HISS + transition-state theory with a kT/h prefactor gives an undercoordinated Si atom with three O neighbours near the interface of 4H-SiC/SiO2 on the polar faces of the 4H-SiC (4.6 Å into the amorphous SiO2 from interface 1, the Si face, (0001), of 4H-SiC against SiO2, total charge 0, reaction: Si• + NH3 → Si-NH2 + H) (remark: one path at one site in one model; the bonds that change differ from those named; not checked against measurements) a log10 of the zero-point-corrected reverse rate per second (at 125 °C) of 2.9 and a log10 of the zero-point-corrected reverse rate per second (at 400 °C) of 7.2.